DFT results

compound; space group; system; theory; remark; result; experiment
silicon-I; -; Al_Si-O_i complex, charge 0, spin 1/2, about Cs symmetry, nucleus: Si with 4 Si at 2.31 to 2.36 Å, 2.31 Å from the atom with the most spin; r2SCAN on HSE06 geometries; "this charge is never the stable one; probably depends on the cell's size; sensitive to the k-mesh"; net spin on the atom (in its Voronoi cell) 0.030 electrons; -
amorphous mixed oxide of indium, gallium and zinc in the atomic proportions 1:2:1; -; "10 O atoms (those within 4 Å of the defect) at an O vacancy (charge 0; the missing O was bonded to 3 In; nearest metals In at 1.8 Å, In at 2.0 Å, In at 2.6 Å, Ga at 3.4 Å and Ga at 4.0 Å)"; r2SCAN; "not checked against measurements; a learned potential made the glass; includes a lasting rearrangement of the glass"; mean initial-state O 1s binding-energy shift (relative to the same atoms without the defect) -0.05 eV; -
cubic diamond (carbon); -; N_C-V_C complex, charge -1, spin 1, about C3v symmetry, nucleus: C with 4 C at 1.50 to 1.56 Å, 1.5 Å from the atom with the most spin, mean of 6 alike; r2SCAN on HSE06 geometries; in a test radical the isotropic part was over 25% off the all-electron value; "isotropic ¹³C hyperfine coupling a -7.15 MHz; axial ¹³C hyperfine coupling b (A∥ = a + 2b) 1.06 MHz"; -
gas-phase dissociative electron attachment e⁻ + CuCl(CNMe) → Cu(CNMe) + Cl⁻; -; CNMe: methyl isocyanide; CCSD(T)//ωB97X-D3(BJ); not checked against measurements; thermochemical threshold energy at 0 K 1.82 eV; -
amorphous mixed oxide of indium, gallium and zinc in the atomic proportions 1:3:6; -; "O atom (bonded to 2 In and 2 Zn; 3.22 Å from the defect) at an O vacancy holding one H (charge -1; as H on metal; the missing O was bonded to 2 In, 1 Ga and 1 Zn; nearest metals In at 2.0 Å, Zn at 2.0 Å, Ga at 2.5 Å, In at 2.6 Å and Zn at 3.1 Å)"; LAK on r2SCAN geometries; "such values missed their lab check; a learned potential made the glass; the structure isn't a minimum in HSE06; metals trap two of the electrons, and in HSE06 such forms are almost never as stable as charge +1; includes a lasting rearrangement of the glass"; quadrupole coupling C_Q of ¹⁷O -0.67 MHz; -
InGaZnO4 with an amorphous structure; -; "Ga atom (bonded to 4 O; 3.13 Å from the defect) at an O vacancy holding one H (charge -1; as H on metal; the missing O was bonded to 2 In, 1 Ga and 1 Zn; nearest metals Zn at 1.6 Å, Ga at 2.2 Å, In at 2.4 Å, Ga at 3.1 Å and In at 3.3 Å)"; HSE06 on r2SCAN geometries; "such values missed their lab check; a learned potential made the glass; metals trap two of the electrons, and in HSE06 such forms are almost never as stable as charge +1"; quadrupole coupling C_Q of ⁷¹Ga 19.5 MHz; -
S at the Rh(111)/α-Al2O3(0001) coincidence interface with Al-terminated α-Al2O3; -; substituting at the Rh site of greatest compression, areal density one solute per 0.75 nm², 3:1 cell matching, rotation angle 30°, Al2O3 in-plane strains of -2.2% and -2.2%; r2SCAN; "not checked against measurements; an idealized interface, with no sites tried inside the Al2O3; the cell's two interfaces act on each other across the thin layer; the host has moments that may be an artifact"; segregation energy from a substitutional site in bulk Rh (negative if bound) -1.15 eV; -
gas-phase unimolecular decomposition of the SnCl3(NC4H8) cation to SnCl2(NC4H8) + Cl⁺; -; ligand: pyrrolidino; ωB97M-V//ωB97X-D3(BJ); "not checked against measurements; the ion is at best metastable"; dissociation energy at 0 K 8.17 eV; -
VSi2 (vanadium disilicide); P6_222, No. 180; (20-21) face, outer planes as cut: VSi2/V/Si2/Si at depths of 0.0/0.6/0.7/1.2 Å; optB88-vdW//rev-vdW-DF2; not checked against measurements; work function 4.65 eV; VSi2 (P6222): work function 3.2 eV (298 K)
gaseous MoCpMe2; -; name: (cyclopentadienyl)dimethylmolybdenum; B2GP-PLYP-D3(BJ)//ωB97X-D3(BJ); "not checked against measurements; a ground state's spin is unsure"; "vertical ionization energy 6.85 eV; adiabatic ionization energy 6.13 eV; vertical electron affinity 0.75 eV; adiabatic electron affinity 0.85 eV; anion vertical detachment energy 0.89 eV"; -
elementary step cyclo-CH(SiI2)CHCHCHCH* → (Cp)* + SiI2* on the Si termination of PtSi(011) (cell axes b < a < c); -; -; rev-vdW-DF2; not checked against measurements; reaction energy (each species adsorbed separately) 0.54 eV; -
beta-Ga2O3; C2/m; F on O's site, threefold (two octahedral Ga neighbors) O site, charge +1, no free-carrier scattering, 1e20 defects/cm³; r2SCAN + T-matrix and Boltzmann transport; "this method missed its lab check on dopants that give free carriers; the defect's scattering is probably a little low"; "mean phonon-defect scattering rate (1.5 THz) 0.47 ns⁻¹; mean phonon-defect scattering rate (2 THz) 2.0 ns⁻¹; mean phonon-defect scattering rate (3 THz) 14 ns⁻¹; mean phonon-defect scattering rate (4 THz) 30 ns⁻¹; mean phonon-defect scattering rate (6 THz) 45 ns⁻¹"; -
interstitial H in non-crystalline In-Zn oxide of metal ratio In:Zn = 1:5; -; -; HSE06; "a learned potential made the glass; the activation energy is too high, to judge by measurements"; standard deviation over samples of the long-range migration barrier from the deepest site (charge +1) 0.12 eV; -
O-site F in amorphous In-Zn mixed oxide ([In]:[Zn] = 2:1); -; averaged over sites, Fermi level at EC, chemical potentials from ½F2 and ½O2; HISS; "a learned potential made the glass; not checked against measurements; only 8 of 16 sites gave a value; the sites that gave a value needn't be typical; some sites trap no further electrons; some of its traps are shallow in r2SCAN, and may ionise in a larger cell"; formation energy (charge -1) 0.48 eV; -
reaction BiH2(g) → BiH(g) + H(g); -; -; CCSD(T)//ωB97X-D3(BJ); not checked against measurements; bond dissociation energy at 0 K 2.08 eV; -
w-Al0.75Sc0.25N:Y with Y at 16.7% of cation sites; -; (0001) growth plane, 0% biaxial strain, disorder represented by a single quasi-random Al28Sc12Y8N48 supercell; r2SCAN+rVV10; -; "volume per cation site 24.61 Å³; c/a ratio 1.509; mean internal parameter u 0.4000; mean in-plane stress (positive if tensile) 0.0 GPa"; -
near-interfacial V_O in an amorphous HfO2/InGaZn4O7 bilayer, both layers amorphous; -; 0.9 Å into the amorphous InGaZn4O7 from interface 2, total charge +1, reaction: H in the O vacancy → the vacancy + H on a nearby anion; r2SCAN; "one path at one site in one model; an end point may not be fully relaxed; not checked against measurements"; "forward barrier 1.11 eV; reverse barrier 1.20 eV; reaction energy (final less initial state) -0.10 eV"; -
the aqueous cleavage of the Ge-H bond of GeH(GeH3)2-H (a cluster model of germanium) by HCl; -; 3 further explicit waters, etchant at 1 mol/L, its parts already together, direct path with no adduct; B3LYP-D4/C-PCM; "this method missed its lab check; ωB97M-V's barriers for Ge and SiGe are far above those from measured etch rates"; Gibbs energy rise at 25 °C (between the two points that set ωB97M-V's barrier) 114.6 kJ/mol; -
H interstitial in a TaN(001)/monoclinic HfO2(001)/TaN(001) stack; -; at interface 1, 1.8 Å away from the last atomic plane of the electrode, 7.5×10¹³ cm⁻²; LAK; one site in one model; "number of Bader electrons that the electrode gains from the defect -0.19; Bader charge of the H atom -0.66 e"; -
the gas-phase dissociative electron attachment e⁻ + GaBr3 → GaBr2⁻ + Br; -; -; PBE0-D3(BJ)//ωB97X-D3(BJ); not checked against measurements; thermochemical threshold energy at 0 K 0.41 eV; -
gaseous V(iPr)Cl3; -; name: trichloro(isopropyl)vanadium; ωB97M-V//ωB97X-D3(BJ); -; "V 3d share of the extra electron's orbital in the relaxed anion 81 %; Cl 3p share of the extra electron's orbital in the relaxed anion 15 %; root-mean-square radius of the extra electron's orbital in the relaxed anion 1.3 Å"; -
bare (111) face of platinum; -; "MoO2Cl2 adsorbed on a full inhibitor layer of (dimethylamino)trimethylsilane (bound by SiMe3(NMe2) → SiC5H14N* + ½ H2; 1.8 per nm²), less one molecule per cell,, cell footprint 1.67 nm²"; transition-state theory on r2SCAN+rVV10; "not checked against measurements; with estimated vibrations"; "Arrhenius activation energy of molecular desorption (400 °C) 1.57 eV; log10 of the prefactor of molecular desorption in s⁻¹ (400 °C) 17.4; log10 of the rate constant of molecular desorption in s⁻¹ (250 °C) 2.3; log10 of the rate constant of molecular desorption in s⁻¹ (400 °C) 5.6; log10 of the rate constant of molecular desorption in s⁻¹ (550 °C) 7.8"; -
bare Mo(110); -; "C atom (bonded to 3 H and C; C-C 1.53 Å) of intact adsorbed ZnEt2, coverage 0.89 per nm²"; r2SCAN on r2SCAN+rVV10 geometries; "at best metastable, as a reacted form is lower; a charge-transfer final state, so the main line may lie higher"; "Bader charge of C (with the core hole, counting its charge) -1.10 e; adsorbate's gain of Bader electrons with the core hole (which overstates the charge transfer) 0.52"; -
bixbyite indium oxide; -; Ge_In, ground-state configuration in each charge state; HSE06; not checked against measurements; "change in formation energy at a hydrostatic volume change of -1.5% (charge +1, Fermi level at the valence band top) -170 meV; change in formation energy at a hydrostatic volume change of +1.5% (charge +1, Fermi level at the valence band top) 161 meV; change in formation energy at -2% biaxial strain in the (001) plane in the most favourable orientation (charge +1, Fermi level at the valence band top) -192 meV; change in formation energy at +2% biaxial strain in the (001) plane in the most favourable orientation (charge +1, Fermi level at the valence band top) 252 meV; change in formation energy at -1% strain under uniaxial stress along [110] in the most favourable orientation (charge +1, Fermi level at the valence band top) -52 meV; change in formation energy at +1% strain under uniaxial stress along [110] in the most favourable orientation (charge +1, Fermi level at the valence band top) 21 meV"; -
bare monoclinic HfO2(-111); -; reaction Hf* + 4 CH3OH(g) → Hf vacancy holding 4 H + Hf(OCH3)4(g) at a top Hf atom (originally bonded to 6 O), 1.31 nm² cell; ωB97M-V//r2SCAN+rVV10; r2SCAN+rVV10 missed its lab check on which materials etch; overall reaction energy per atom removed -0.44 eV; -
polar orthorhombic (Pca21) ZrO2 with Ti on 6.25% of the cation sites; -; clamped to the polar phase's (111) plane at -3% biaxial strain, in its own lowest orientation, one quasi-random Zr30Ti2O64 cell; r2SCAN; not checked against measurements; "shortest edge of the pseudocubic cell 5.009 Å; middle edge of the pseudocubic cell 5.025 Å; longest edge of the pseudocubic cell 5.208 Å"; -
amorphous mixed oxide of indium, gallium and zinc in the atomic proportions 1:1:2; -; "O atom (bonded to 1 In, 1 Ga and 2 Zn; to 1 Ga and 3 Zn without the defect; 3.07 Å from the defect) at an O vacancy holding two H (charge 0; as two H on metals; the missing O was bonded to 2 In and 2 Zn; nearest metals Zn at 2.1 Å, Zn at 2.2 Å, In at 2.2 Å, In at 2.5 Å and Zn at 3.5 Å)"; LAK on r2SCAN geometries; "such values missed their lab check; a learned potential made the glass"; quadrupole coupling C_Q of ¹⁷O -2.46 MHz; -
HfAu3; Pmmn, No. 59; r2SCAN-relaxed structure, a < c < b; r2SCAN; -; "product ρλ of resistivity and mean free path (constant mean free path, along a) 16.2 ×10⁻¹⁶ Ω m²; product ρλ of resistivity and mean free path (constant mean free path, along b) 9.45 ×10⁻¹⁶ Ω m²; product ρλ of resistivity and mean free path (constant mean free path, along c) 22.2 ×10⁻¹⁶ Ω m²; product ρλ of resistivity and mean free path (constant mean free path, from the conductivity's mean over directions) 14.1 ×10⁻¹⁶ Ω m²"; -
α-cristobalite SiO2(101) with a single-silanol density of 4.9 × 10^14 cm⁻²; -; etch step (*O)3Si(OH) + HF(g) → (*O)2SiF(OH) + *OH (HF breaking the Si-O back bond, with a neighbouring group of the surface as the proton's relay), simulation cell with a 1.63 nm² cross-section parallel to the surface; ωB97M-V//r2SCAN+rVV10; not checked against measurements; "adsorption energy before reaction (negative if bound) -0.63 eV; reaction energy (from the separated reactants to the product) 0.24 eV; reaction energy (from the separated reactants to the product, at the best site found) -0.41 eV"; -
Co(CH3NC(CH3)NCH2)(Me-amd) adsorbed on Al/Co-terminated CoAl(110); -; Me-amd: N,N'-dimethylacetamidinate; rev-vdW-DF2; -; "net Bader charge on the adsorbate -1.40 e; work function change on adsorption (one adsorbate per 1.6 nm²) -1.65 eV; highest harmonic wavenumber of the adsorbate 3053 cm-1"; -
Ge(100)-(2×1), with one OH and one H on each dimer, and every OH on the same side of the row; -; "band of the C-C stretch of CH3 bonded to C (mixed with the N-C stretch of CH3 bonded to N; the higher in wavenumber of 2 such; one mode per cell) at the reacting site after the step O-H* + Hf(NEtMe)4 → O-Hf(NEtMe)3* + HNEtMe, 1.3 nm² cell"; r2SCAN+rVV10; "not checked against measurements; this method's intensities are noisy on Si and Ge, and weak ones by twofold or more; the product may have lower forms"; infrared intensity (per cell, field normal to the surface) 1.8 km/mol; -
dissociation of SiHN(C(CH3)(NCH3))(CH3)* into Me-amd* and SiH* on Si-terminated CoSi2(111); -; Me-amd: N,N'-dimethylacetamidinate; rev-vdW-DF2; this method missed its lab check; activation barrier from the adsorbed reactant 1.08 eV; -